Calculated properties

| Crystal | Symmetry | Functional | Result |
|---|---|---|---|
| YFeSi2 | P21/m | r2SCAN | net spin moment 0.00 μ_B/atom |
| Sr2YZrO6 | P2_1/c, no. 14 | r2SCAN | net spin moment 0.10 μ_B/atom |
| Cs2CuHgBr5 | Cmc2_1, no. 36 | r2SCAN+rVV10 | electric field gradient (EFG) V_zz at copper nuclei -2.83 ×10²¹ V/m²; Cu-site field-gradient asymmetry parameter 0.88; Cu quadrupolar coupling constant C_Q (absolute value) 15.0 MHz; highest Cu NQR frequency 8.44 MHz |
| W4Ir5Ga | P4/mmm, no. 123 | r2SCAN | ρλ product along the least favorable axis 18.0 ×10⁻¹⁶ Ω m² |
| BaPt3Ge2 | C2/m | r2SCAN | average volume per atom 19.5 Å3/atom |
| Y2MgZn4Ga3 | P-4m2 | r2SCAN | average QTAIM charge of Y 1.65 e; average QTAIM charge of Mg 1.50 e; average QTAIM charge of Zn -0.65 e; average QTAIM charge of Ga -0.74 e |
| Au8Zn2Sn | C2/m | r2SCAN | plasma energy ħω_p 6.08 eV; Fermi velocity v_F (rms) 10.2 ×10⁵ m/s; resistivity–mean free path product (ρλ) 14.2 ×10⁻¹⁶ Ω m²; minimum plasma energy ħω_p 5.77 eV; maximum plasma energy ħω_p 6.24 eV; ρ × λ (best axis) 13.1 ×10⁻¹⁶ Ω m² |
| Cu3Au4Ga2 | C2/m, no. 12 | r2SCAN | average QTAIM charge of Cu 0.26 e; average QTAIM charge of Au -0.51 e; average QTAIM charge of Ga 0.63 e |